DFT results

Task: estimate the MACE-MPA-0 (machine-learned potential) result for the neutral O vacancy (V_O) in ordered Cd₀.₅Zn₀.₅O [P-4m2, #115] (32-atom supercell, -2.4% in-plane biaxial strain, (001)-oriented in the ordered crystal's frame, pure-element reservoirs).
Answer: energy of formation 3.15 eV

Task: estimate the PET-OMat-S (machine-learned potential) result for a neutral Mg-on-Pb antisite in MgPbO2 [P4/nmm] (32-atom cell, from the pure elements).
Answer: energy of formation -2.01 eV

Task: estimate the DFT-LDA result for a neutral Cs self-interstitial (Csᵢ) in CsCu₂I₃ [Cmcm, #63] (24-atom supercell, elemental reference states) (remark: doubtful: it includes the strain energy of another functional's geometry).
Answer: energy of formation -0.52 eV

Task: estimate the DFT-LDA result for neutral antisite Ga on the P sublattice (Ga_P) (site 1 of 2) in Ga₆P₂AsSb₃ [Pm, #6] (24-atom supercell, elemental reference states) (remark: doubtful: it includes the strain energy of another functional's geometry).
Answer: energy of formation 1.28 eV

Task: estimate the PBE+D3 result for neutral antisite P on the In sublattice (P_In) in cubic InP [F-43m, #216] (32-atom host supercell, In-rich regime) (remark: doubtful: it includes the strain energy of another functional's geometry).
Answer: energy of formation 2.56 eV

Task: estimate the GGA-PBE result for neutral antisite Ru on the Os sublattice (Ru_Os) in OsRuAl₄ [C2/m, #12] (36-atom supercell, elemental reference states) (remark: doubtful: it includes the strain energy of another functional's geometry).
Answer: energy of formation -0.32 eV

Task: estimate the GGA-PBEsol result for the neutral O vacancy (V_O) (site 2 of 4) in ordered Sn₀.₂₅Si₀.₇₅O₂ [C2, #5] (24-atom supercell, elemental reference states) (remark: doubtful).
Answer: energy of formation 5.07 eV

Q: What does rev-vdW-DF2 give for neutral antisite W on the Mo sublattice (W_Mo) in NbWMo₂Se₈ [P-6m2, #187] (36-atom supercell, elemental reference states)?
A: The energy of formation is 0.38 eV.

Q: What does r2SCAN meta-GGA give for a neutral Se vacancy in KFeSe2 [C2] (32-atom cell, from the pure elements)?
A: The energy of formation is 2.00 eV.

Q: What does optB86b-vdW give for a neutral O self-interstitial (Oᵢ) in SrPbTi₂O₆ [Amm2, #38] (30-atom supercell, elemental reference states) (remark: doubtful: it includes the strain energy of another functional's geometry)?
A: The energy of formation is 1.41 eV.

Task: estimate the PET-OMat-S (machine-learned potential) result for the neutral Si vacancy (V_Si) (site 1 of 4) in ordered Sn₀.₂Si₀.₈C [R3m, #160] (40-atom supercell, elemental reference states).
Answer: energy of formation 6.92 eV

Task: estimate the PBE+D3(BJ) result for neutral antisite Zn on the S sublattice (Zn_S) in ordered ZnS₀.₅Se₀.₅ [P-4m2, #115] (32-atom supercell, elemental reference states) (remark: doubtful: it includes the strain energy of another functional's geometry).
Answer: energy of formation 5.00 eV

Q: What does MACE-MPA-0 (machine-learned potential) give for the neutral C vacancy (V_C) in α-Nb₂C [Pnma, #62] (24-atom host supercell, C-rich regime)?
A: The energy of formation is 2.33 eV.

Task: estimate the AM05 result for the neutral Ga vacancy (V_Ga) (2-fold site) in RuGa₃ [P4₂/mnm, #136] (32-atom host supercell, Ru-rich regime) (remark: doubtful: it includes the strain energy of another functional's geometry).
Answer: energy of formation 2.24 eV

Q: What does r2SCAN meta-GGA give for the neutral Sb vacancy (V_Sb) in LaZnSbO [P4/nmm, #129] (32-atom supercell, elemental reference states) (remark: doubtful)?
A: The energy of formation is 1.93 eV.

Q: What does GGA-PBEsol give for the neutral N vacancy (V_N) (next to 4 In and 2 Sc) in ordered Sc₀.₅In₀.₅N [P4/mmm, #123] (32-atom supercell, elemental reference states)?
A: The energy of formation is 1.77 eV.